First-principles data

| Compound | Case | Theory | Remark | Minimum energy thermochemically required for the reaction at 0 K [eV] |
|---|---|---|---|---|
| gas-phase ion-pair formation e⁻ + TeH(NHMe) → TeH⁻ + NHMe⁺ (rearranged) + e⁻ | - | CCSD(T)//ωB97X-D3(BJ) | not checked against measurements | 5.85 |
| dissociative electron ionisation of an isolated AsO molecule into As⁺, neutral O and 2 outgoing electrons | - | CCSD(T)//ωB97X-D3(BJ) | not checked against measurements; an atom's spin-orbit lowering may be too small | 14.63 |
| reaction RuHCl2(g) + e⁻ → RuHCl(g) + Cl⁻(g) | - | B2GP-PLYP-D3(BJ)//ωB97X-D3(BJ) | not checked against measurements; a ground state's spin is unsure | 0.33 |
| gas-phase DEA process e⁻ + Si(OH) → Si + OH⁻ | - | r2SCAN-D4//ωB97X-D3(BJ) | not checked against measurements | 3.36 |
| the gas-phase dissociative electron attachment e⁻ + BH2Ph → BH2⁻ + Ph | - | B2GP-PLYP-D3(BJ)//ωB97X-D3(BJ) | not checked against measurements; a ground state's spin is unsure | 4.98 |
| reaction V(SiH3)Cl3(g) + e⁻ → V(SiH3)Cl2(g) + Cl⁻(g) | - | r2SCAN-D4//ωB97X-D3(BJ) | not checked against measurements | 0.20 |
| the gas-phase ion-pair formation e⁻ + Cu(acac)(C2H4) → Cu(C2H4)⁺ + acac⁻ + e⁻ | acac: acetylacetonato | B2GP-PLYP-D3(BJ)//ωB97X-D3(BJ) | not checked against measurements | 8.08 |
| dissociative ionisation of gas-phase C2H2 by electron impact, giving CH⁺, neutral CH and 2 outgoing electrons | parent molecule: acetylene | CCSD(T)//ωB97X-D3(BJ) | - | 20.36 |
| electron-impact ion-pair formation from gas-phase LaCl2I giving LaClI⁺ and Cl⁻ | - | ωB97M-V//ωB97X-D3(BJ) | not checked against measurements | 7.70 |
| gas-phase ion-pair formation e⁻ + ZrCpF → ZrF⁺ + Cp⁻ + e⁻ | - | CCSD(T)//ωB97X-D3(BJ) | not checked against measurements | 9.69 |
| gas-phase dissociative ionization e⁻ + Zr(OtBu)3 → Zr(OtBu)2⁺ + OtBu + 2 e⁻ | - | r2SCAN-D4//ωB97X-D3(BJ) | not checked against measurements | 10.54 |
| dissociative (e,2e) ionization of gas-phase B(CF3) to CF3⁺ and neutral B | - | ωB97M-V//ωB97X-D3(BJ) | not checked against measurements | 12.37 |
| the gas-phase dissociative ionization e⁻ + ZnMe(CF3) → Zn(CF3) + CH3⁺ + 2 e⁻ | - | PBE0-D3(BJ)//ωB97X-D3(BJ) | not checked against measurements | 13.04 |
| gas-phase dissociative ionization e⁻ + AsH2(NEt2) → AsH(NEt2)⁺ + H + 2 e⁻ | - | CCSD(T)//ωB97X-D3(BJ) | not checked against measurements | 9.32 |
| gas-phase dissociative electron attachment e⁻ + SiI(NMe2) → Si(NMe2) + I⁻ | - | CCSD(T)//ωB97X-D3(BJ) | not checked against measurements | 0.01 |
| the gas-phase dissociative ionization e⁻ + SiHF → SiF⁺ + H + 2 e⁻ | - | r2SCAN-D4//ωB97X-D3(BJ) | not checked against measurements | 10.58 |
| HfClBr2 + Cl⁺ + 2e⁻ channel in the electron ionization of gas-phase HfCl2Br2 | - | B2GP-PLYP-D3(BJ)//ωB97X-D3(BJ) | not checked against measurements | 18.15 |
| RuH + Cl⁺ + 2e⁻ channel in the electron ionization of gas-phase RuHCl | - | r2SCAN-D4//ωB97X-D3(BJ) | not checked against measurements; a ground state's spin is unsure | 16.66 |
| gas-phase dissociative ionization e⁻ + SiBr(NMe2)2 → SiBr(NMe2)⁺ + NMe2 + 2 e⁻ | - | ωB97M-V//ωB97X-D3(BJ) | not checked against measurements | 10.35 |
| gas-phase dissociative electron attachment e⁻ + GeH3Me → GeH3⁻ + CH3 | - | PBE0-D3(BJ)//ωB97X-D3(BJ) | not checked against measurements | 1.67 |
| gas-phase dissociative electron attachment e⁻ + Hf(NH2)3(NMe2) → Hf(NH2)2(NMe2)⁻ + NH2 | - | PBE0-D3(BJ)//ωB97X-D3(BJ) | not checked against measurements | 4.25 |
| gas-phase dissociative ionization e⁻ + Te(SiMe3)2 → Te(SiMe3)⁺ + SiMe3 + 2 e⁻ | - | PBE0-D3(BJ)//ωB97X-D3(BJ) | not checked against measurements | 10.81 |
| gas-phase ion-pair formation e⁻ + SiHMe(OEt) → SiH(OEt)⁺ + CH3⁻ + e⁻ | - | ωB97M-V//ωB97X-D3(BJ) | not checked against measurements | 10.38 |
| NbO(OH) + O⁺ + 2e⁻ channel in the electron ionization of gas-phase NbO2(OH) | - | PBE0-D3(BJ)//ωB97X-D3(BJ) | not checked against measurements | 20.41 |
| BH(CO) + H⁺ + 2e⁻ channel in the electron ionization of gas-phase BH2(CO) | - | CCSD(T)//ωB97X-D3(BJ) | not checked against measurements | 17.49 |
| gas-phase ion-pair formation e⁻ + Si(nBu)Cl3 → Si(nBu)Cl2⁺ + Cl⁻ + e⁻ | - | r2SCAN-D4//ωB97X-D3(BJ) | not checked against measurements | 7.91 |
| Cu(CO) + Cl⁺ + 2e⁻ channel in the electron ionization of gas-phase CuCl(CO) | - | PBE0-D3(BJ)//ωB97X-D3(BJ) | not checked against measurements | 17.88 |
| gas-phase dissociative electron attachment e⁻ + PMe2(SMe) → PMe(SMe)⁻ + CH3 | - | ωB97M-V//ωB97X-D3(BJ) | not checked against measurements | 1.84 |
| the gas-phase dissociative electron attachment e⁻ + MoCpH(CO)3 → MoCpH(CO)2⁻ + CO | - | B2GP-PLYP-D3(BJ)//ωB97X-D3(BJ) | not checked against measurements | 0.42 |
| gas-phase dissociative ionization e⁻ + Nb(O)Me → NbMe⁺ + O + 2 e⁻ | - | PBE0-D3(BJ)//ωB97X-D3(BJ) | not checked against measurements | 14.11 |
| gas-phase ion-pair formation e⁻ + AlMe(iBu) → Al(iBu)⁺ + CH3⁻ + e⁻ | - | ωB97M-V//ωB97X-D3(BJ) | not checked against measurements | 8.94 |
| gas-phase dissociative ionization e⁻ + AsH2(iPr) → AsH2⁺ + iPr + 2 e⁻ | - | CCSD(T)//ωB97X-D3(BJ) | not checked against measurements | 11.81 |